First-principles data

## ZnGa6SnN8 in P-42m
r2SCAN meta-GGA results
conduction-band effective mass: 0.14 m₀